r²SCAN+rVV10 run on a-Si3N4 with an areal density of 4.3 per nm² for NH2 and 4.3 per nm² for NH, reaction N-H* + Hf(NMe2)4 → N-Hf(NMe2)3* + HNMe2 (Hf(NMe2)4 = tetrakis(dimethylamido)hafnium) at a full inhibitor layer of butyltrihydroxysilane (bound by Si(nBu)(OH)3 + NH2* → SiC4H11O3* + NH3; 3.4 per nm²), less one molecule per cell,, supercell area of 1.16 nm² (remark: an unconfirmed saddle; one patch of a glass that a learned potential made; the reference layer relaxed to a lower form; the slab has a lower form) finished: Bader charge on the reacting H atom in the transition state = 0.44 e, Bader charge on the reacting Hf atom in the transition state = 2.47 e
r²SCAN+rVV10 run on bare anatase TiO2(101), etch step *OH + *OH → *O + H2O(g) (H2O forming from OH and a neighbouring OH; once the site has reacted with 2 HF), cell area 1.16 nm² finished: Bader charge on the reacting H atom in the transition state = 0.64 e